Calculated properties

r2SCAN+rVV10 predicts that rhombohedral LaAuBi intermetallic (space group #166) has a plasma energy ħω_p of 2.82 eV, an rms Fermi velocity ⟨v_F²⟩^(1/2) of 5.63 ×10⁵ m/s, a ρλ of 38.2 ×10⁻¹⁶ Ω m², a ħω_p,min of 2.72 eV, a maximum plasma frequency of 2.87 eV and a ρλ product along the best axis of 36.0 ×10⁻¹⁶ Ω m².
r2SCAN meta-GGA predicts that hexagonal Ti10Si3As3 (space group #189) has a plasma energy ħω_p of 2.37 eV, an rms Fermi velocity ⟨v_F²⟩^(1/2) of 2.30 ×10⁵ m/s, a ρλ of 21.9 ×10⁻¹⁶ Ω m², a ħω_p,min of 1.54 eV, a maximum plasma frequency of 3.49 eV and a ρλ product along the best axis of 11.3 ×10⁻¹⁶ Ω m².
r2SCAN meta-GGA gives rhombohedral La2CuZn16 intermetallic (space group #160) a plasma energy ħω_p of 3.64 eV, an rms Fermi velocity ⟨v_F²⟩^(1/2) of 5.16 ×10⁵ m/s, a ρλ of 20.9 ×10⁻¹⁶ Ω m², a ħω_p,min of 3.60 eV, a maximum plasma frequency of 3.72 eV and a ρλ product along the best axis of 20.8 ×10⁻¹⁶ Ω m².
r2SCAN meta-GGA gives cubic ScHfIrZn intermetallic (space group #216) a plasma energy ħω_p of 3.06 eV, an rms Fermi velocity ⟨v_F²⟩^(1/2) of 4.04 ×10⁵ m/s and a ρλ of 23.3 ×10⁻¹⁶ Ω m².
r2SCAN meta-GGA gives orthorhombic TaFe5 intermetallic (space group #65) a plasma energy ħω_p of 4.55 eV, an rms Fermi velocity ⟨v_F²⟩^(1/2) of 4.48 ×10⁵ m/s, a ρλ of 11.5 ×10⁻¹⁶ Ω m², a ħω_p,min of 3.86 eV, a maximum plasma frequency of 5.11 eV and a ρλ product along the best axis of 9.89 ×10⁻¹⁶ Ω m².
r2SCAN meta-GGA gives cubic Ti2TaMo intermetallic (space group #216) a plasma energy ħω_p of 6.16 eV, an rms Fermi velocity ⟨v_F²⟩^(1/2) of 4.99 ×10⁵ m/s, a ρλ of 6.78 ×10⁻¹⁶ Ω m² and a spin polarization P of the electric current of 32 %.
r2SCAN meta-GGA gives orthorhombic RhPt intermetallic (space group #59) a plasma energy ħω_p of 7.46 eV, an rms Fermi velocity ⟨v_F²⟩^(1/2) of 4.36 ×10⁵ m/s, a ρλ of 4.21 ×10⁻¹⁶ Ω m², a ħω_p,min of 7.08 eV, a maximum plasma frequency of 7.66 eV and a ρλ product along the best axis of 3.94 ×10⁻¹⁶ Ω m².
r2SCAN meta-GGA predicts that Pd7Bi2Se2 (space group C2/m) has a plasma energy ħω_p of 3.57 eV, an rms Fermi velocity ⟨v_F²⟩^(1/2) of 4.96 ×10⁵ m/s, a ρλ of 20.5 ×10⁻¹⁶ Ω m², a ħω_p,min of 3.01 eV, a maximum plasma frequency of 4.45 eV and a ρλ product along the best axis of 14.3 ×10⁻¹⁶ Ω m².
r2SCAN+rVV10 predicts that monoclinic barium gallium arsenide (Ba3Ga2As4) (space group #12) has a plasma energy ħω_p of 0.45 eV, an rms Fermi velocity ⟨v_F²⟩^(1/2) of 2.30 ×10⁵ m/s, a ρλ of 618 ×10⁻¹⁶ Ω m², a ħω_p,min of 0.21 eV, a maximum plasma frequency of 0.71 eV and a ρλ product along the best axis of 271 ×10⁻¹⁶ Ω m².
r2SCAN meta-GGA gives orthorhombic CuAsTe (space group #62) a plasma energy ħω_p of 1.77 eV, an rms Fermi velocity ⟨v_F²⟩^(1/2) of 4.04 ×10⁵ m/s, a ρλ of 67.8 ×10⁻¹⁶ Ω m², a ħω_p,min of 1.71 eV, a maximum plasma frequency of 1.85 eV and a ρλ product along the best axis of 63.0 ×10⁻¹⁶ Ω m².
r2SCAN meta-GGA gives Y4BiN3 (space group P63/mmc) a plasma energy ħω_p of 4.31 eV, an rms Fermi velocity ⟨v_F²⟩^(1/2) of 6.84 ×10⁵ m/s, a ρλ of 19.1 ×10⁻¹⁶ Ω m², a ħω_p,min of 1.86 eV, a maximum plasma frequency of 5.11 eV and a ρλ product along the best axis of 13.8 ×10⁻¹⁶ Ω m².
r2SCAN meta-GGA predicts that orthorhombic CaPdPt intermetallic (space group #74) has a plasma energy ħω_p of 4.33 eV, an rms Fermi velocity ⟨v_F²⟩^(1/2) of 4.57 ×10⁵ m/s, a ρλ of 12.9 ×10⁻¹⁶ Ω m², a ħω_p,min of 3.79 eV, a maximum plasma frequency of 4.90 eV and a ρλ product along the best axis of 10.5 ×10⁻¹⁶ Ω m².